First-principles data

Al7 As2 Sb5 in R3m, rhombohedral by r2SCAN → lattice parameter a 4.268 Å, c-axis lattice parameter 73.28 Å